GW (G₀W₀@r2SCAN) predicts that Cs2InBiBr6 [Fm-3m] (-2% biaxial strain in the (001) plane) has a calculated band gap of 1.37 eV.